At the N12 level, a C-on-O substitution in Ba4In2O (space group P21/m, No. 11) (1 out of 4) shows a DOS near EF (about ±0.4 eV) of 0.864 states/eV per atom.
At the DFT-r2SCAN level, a F-on-N substitution in Ca4Pd2N (space group I4/mmm, No. 139) (1 out of 5) shows a substitution energy E_sub of -4.27 eV.
At the HISS+SOC level, the (010) face of Na2HOBr (space group P21/m, No. 11) (5.6 Å thick film) shows a theoretical minimum vertical band gap of 5.128 eV.
According to HSE12s, Co3NiGe8 (space group C2, No. 5) has a DOS near EF (about ±0.4 eV) of 0.239 states/eV per atom.